HfTa$_2$B$_4$ (1 0 7) surface (space group Immm) | DFT (r2SCAN) | γ$_{surf}$: 3.7 J m⁻²
Ba$_3$OsN$_3$ (10$\bar{1}$2) surface (space group P6$_3$/m) | DFT (r2SCAN) | γ$_{surf}$: 0.6 J m⁻²